DFT results

compound  symmetry  system  method  remark  result
RuBa3NaO6  R-3c, No. 167  potassium atom occupying a barium lattice site, 1 out of 12  HSE06  not the ground state; doubtful: the k-mesh, or the interpolation on it, may be too coarse  calculated HOMO-LUMO energy gap ΔEHL 0.072 eV
Mo3TaS6Se2  P-6m2, No. 187  iodine atom occupying a selenium lattice site, 1 out of 8  HSE12  -  DOS within ~0.4 eV of EF 0.096 states/eV per atom